Simulation summary

Tungsten diffusion via vacancies in Ni2Si in Pnma (on Ni's site, paired with a vacancy of Ni, axes b < a < c, rich limits set by the pure elements or spontaneous vacancies, ignoring other compounds) was studied in optB86b-vdW on r2SCAN geometries (remark: the same calculation in r2SCAN missed its lab check; diffusion in real samples may be far faster), where its Ea for diffusion, equilibrium cv, Ni-rich equals 2.78 eV and its Ea for diffusion, equilibrium cv, Si-rich equals 1.98 eV.